DFT results

HSE06 gives Magnéli phase V4O7 a theoretical band gap of 0.9 eV. Experimentally, it has a band gap of 0.15 eV. r2SCAN+rVV10 predicts that the (010) surface plane of KZnScTe3 [#63] has a surface energy of 0.3 J/m2. r2SCAN gives RaMg2(AsO4)2 [#148] a net moment of 0.0 μB/atom. HSE06 gives Ag2Ga2Te3S [#5] a theoretical least direct gap of 1.44 eV.